First-principles data

an extra Y atom in amorphous TiSi, relaxed from the largest voids, mean over sites by r2SCAN (remark: a learned potential made the glass) -> Bader charge of Y (at rest) 1.45 e, Bader volume of Y (at rest) 14.5 Å³, magnetic moment of Y (at rest) 0 μB, distance from Y to its nearest atom (at rest) 2.76 Å
Al$_{3}$Sc (Pm$\bar{3}$m, cubic), point defect $\mathrm{Y_{Al}}$ by r2SCAN -> Bader charge of Y 1.07 e, magnetic moment of Y 0 μB, relaxation volume 20.0 Å³, shortest Y-Al distance 2.96 Å, shortest Y-Sc distance 3.01 Å
α-Al2O3 (R-3c), Y on Al's site next to a vacancy of O, charge 0, atom: Y with 9 O at 2.08 to 3.04 Å, part of the defect by r2SCAN (remark: the vacancy's electrons may be shared out unevenly) -> Bader charge of Y (ground state) 1.97 e
an extra Y atom in amorphous SiO2 with one OH group to six Si, charge +3, mean over cells' lowest sites by r2SCAN (remark: the glass is a bond-switching model) -> Bader charge of Y 2.39 e, net spin moment 0.0 μB
anatase (TiO$_{2}$), ($\mathrm{Al_{Ti}}$ + $\mathrm{Y_{Ti}}$) complex, charge 0, atom: Y with 6 O at 2.11 to 2.28 Å, part of the defect by r2SCAN -> Bader charge of Y (ground state) 2.23 e
Cu (Fm$\bar{3}$m, cubic), point defect $\mathrm{Y_{Cu}}$ by r2SCAN -> Bader charge of Y 1.53 e, magnetic moment of Y 0 μB, relaxation volume 16.8 Å³, shortest Y-Cu distance 2.68 Å